First-principles data

Task: estimate the r2SCAN+rVV10 result for monoclinic InSb2S4I (#12).
Answer: electron density-of-states effective mass 1.10 m₀, effective electron mass mn* in the direction of lowest mass 0.17 m₀, effective electron mass mn* in the direction of largest mass 5.15 m₀, interband spacing to the next-higher band at the electron band edge 0.45 eV, hole DOS mass 2.88 m₀ and hole effective mass in the lightest direction 1.16 m₀